DD-PBE0 on HSE06 geometries run on wurtzite AlN, Zr_Al-Mg_Al pair, charge -1, spin 1/2, about Cs symmetry, nucleus: N with 3 Al at 1.84 to 1.88 Å and 1 Zr at 2.13 Å, 2.13 Å from the atom with the most spin, mean of 2 alike finished: a_iso(¹⁴N) = -1.03 MHz, dipolar hyperfine coupling T of ¹⁴N (A∥ = A_iso + 2T) = 1.69 MHz, CQ(¹⁴N) = -0.74 MHz, Voronoi spin population of the atom = 0.047 electrons
PBEsol on HSE06 geometries run on baddeleyite (ZrO₂), Y_Zr-N_O pair, charge +1, spin 1/2, on the O site with 3 Zr at a mean 2.09 Å, about C1 symmetry, nucleus: N with 1 O at 1.38 Å, 2 Zr at 2.17 to 2.28 Å and 1 Y at 3.02 Å, part of the defect and with the most spin finished: a_iso(¹⁴N) = 20.3 MHz, dipolar hyperfine coupling T of ¹⁴N (A∥ = A_iso + 2T) = 35.2 MHz, CQ(¹⁴N) = -6.29 MHz, Voronoi spin population of the atom = 0.697 electrons
hybrid DFT (HSE06) run on BN (F-43m), Zn on B's site, charge +1, spin 1, about C3v symmetry, nucleus: N with 4 B at 1.55 to 1.57 Å, 2.38 Å from the atom with the most spin, mean of 3 alike finished: a_iso(¹⁴N) = 1.44 MHz, dipolar hyperfine coupling T of ¹⁴N (A∥ = A_iso + 2T) = 1.27 MHz, CQ(¹⁴N) = 0.34 MHz, EFG asymmetry parameter η = 0.67, Voronoi spin population of the atom = 0.040 electrons, s contribution to the site's PAW-sphere spin magnetisation = 0.002 electrons
hybrid DFT (HSE06) run on wurtzite GaN, Irᵢ, charge 0, spin 1/2, about Cs symmetry, nucleus: N with 4 Ga at 1.91 to 2.06 Å and 1 Ir at 2.44 Å, 2.44 Å from the atom with the most spin finished: a_iso(¹⁴N) = 1.49 MHz, dipolar hyperfine coupling T of ¹⁴N (A∥ = A_iso + 2T) = 2.82 MHz, CQ(¹⁴N) = -0.69 MHz, EFG asymmetry parameter η = 0.11, Voronoi spin population of the atom = 0.050 electrons, s contribution to the site's PAW-sphere spin magnetisation = 0.001 electrons
PBEsol on HSE06 geometries run on sinoite (Si₂N₂O), N_O-C_N pair, charge -1, spin 1/2, about C1 symmetry, nucleus: N with 3 Si at 1.72 to 1.73 Å, 2.87 Å from the atom with the most spin finished: a_iso(¹⁴N) = 5.04 MHz, dipolar hyperfine coupling T of ¹⁴N (A∥ = A_iso + 2T) = 1.15 MHz, CQ(¹⁴N) = -2.07 MHz, Voronoi spin population of the atom = 0.022 electrons
DD-PBE0 on HSE06 geometries run on beta-Si3N4 (P63/m), interstitial Ag, charge 0, spin 1/2, about C3h symmetry, nucleus: N with 3 Si at 1.73 to 1.74 Å, 5.23 Å from the atom with the most spin, mean of 3 alike finished: a_iso(¹⁴N) = 1.16 MHz, dipolar hyperfine coupling T of ¹⁴N (A∥ = A_iso + 2T) = 0.08 MHz, CQ(¹⁴N) = -2.38 MHz, Voronoi spin population of the atom = 0.002 electrons
hybrid DFT (HSE06) run on monoclinic HfO₂, N_O-In_Hf pair, charge -1, spin 1/2, on the O site with 3 Hf at a mean 2.08 Å, about C1 symmetry, nucleus: N with 2 Hf at 2.10 to 2.16 Å and 1 In at 2.11 Å, part of the defect and with the most spin (remark: this charge is never the stable one) finished: a_iso(¹⁴N) = 20.2 MHz, dipolar hyperfine coupling T of ¹⁴N (A∥ = A_iso + 2T) = 37.8 MHz, CQ(¹⁴N) = 6.09 MHz, EFG asymmetry parameter η = 0.34, Voronoi spin population of the atom = 0.880 electrons, s contribution to the site's PAW-sphere spin magnetisation = 0.018 electrons
DD-PBE0 on HSE06 geometries run on 4H-SiC, Ti_Si-N_C pair, 4H polytype, charge 0, spin 1/2, on the hexagonal site of C and the quasi-cubic site of Si, about Cs symmetry, nucleus: N with 3 Si at 1.83 Å and 1 Ti at 2.11 Å, part of the defect, 2.11 Å from the atom with the most spin finished: a_iso(¹⁴N) = -1.61 MHz, dipolar hyperfine coupling T of ¹⁴N (A∥ = A_iso + 2T) = 0.82 MHz, CQ(¹⁴N) = -1.88 MHz, Voronoi spin population of the atom = 0.030 electrons